When MgF2 (P42/mnm) at ambient pressure is measured, the band gap is 12.2 eV. Within HSE06@PBE, rutile magnesium fluoride (at 10 gigapascals) is found to have a calculated band gap of 9.99 eV.

GeN4Si2 [P2_1/m, monoclinic] was studied in LDA, where its calculated band gap equals 3.57 eV.

YScSi2O7 [C2] (+1.5% biaxial strain in the (001) plane) was studied in GGA-PBE, where its lattice constant a equals 6.851 Å, its lattice constant b equals 8.908 Å, its lattice constant c equals 4.670 Å, its density equals 3.603 g/cm³, its mean distance to the nearest neighbour equals 1.746 Å and its shortest distance from Sc to its first shell of neighbours equals 2.144 Å.

hexagonal lutetium oxide (under biaxial strain of -1.5% in the (0001) plane) was studied in GGA-PBEsol, where its energy relative to the unstrained cell equals 5.848 meV/atom and its mean in-plane stress, positive in tension equals -4.799 GPa.

In experiments on CO2 (dry ice, Pa-3), the density is 1560 kg/m³. Within GGA-PBEsol, alpha-cristobalite-like carbon dioxide is found to have a lattice constant a of 4.029 Å, a lattice constant c of 5.596 Å, a density of 3.219 g/cm³, a mean distance to the nearest neighbour of 1.374 Å and a shortest distance from C to another atom of 1.374 Å.

the barium potassium sulfide BaK2S2 [P-3m1, trigonal] was studied in r2SCAN+D3(BJ), where its lowest optical phonon at the zone centre (negative if imaginary) equals 86.61 cm⁻¹.

A sheet of BiSbSe3 was studied in LDA, where its ionization energy equals 5.89 eV.

Within LDA, Li3P [P6/mmm] is found to have a hole mass (harmonic mean over directions) of 0.669 m_e.

the mercury tin sulfide HgSnS2 [P4/mmm, tetragonal] was studied in HSE06, where its calculated band gap equals 0.00 eV.

Within PET-OMat-S (machine-learned potential), CoGeNi7Si3 [Pm, monoclinic] (uniaxial [001] strain of +1.2%) is found to have a volume of 11.2 Å³/atom.

Within LDA, Br7ClTaY [P1, triclinic] (under biaxial strain of -1.2% in the (100) plane) is found to have an energy relative to the unstrained cell of -1.028 meV/atom and a mean in-plane stress, positive in tension of 0.213 GPa.

the titanium molybdenum nitride TiMoN2 [P-3m1, trigonal] was studied in GGA-PBE, where its energy of formation equals -1.04 eV/atom.

TaTi2VSi4 [Pmm2] (at 4 GPa) was studied in LAK, where its calculated band gap equals 0.00 eV.

Within revTPSS, the strontium zirconium ruthenium silicide SrZrRu6Si4 [P6/mmm, hexagonal] is found to have a calculated band gap of 0.00 eV.

the gallium vanadium germanide GaVGe2 [R3m, rhombohedral] was studied in LDA, where its energy of formation equals 0.17 eV/atom.

Within GGA-PBE, As3Ga5P2 [I-4m2, tetragonal] (under biaxial strain of -2.4% in the (001) plane) is found to have a volume of 22.1 Å³/atom.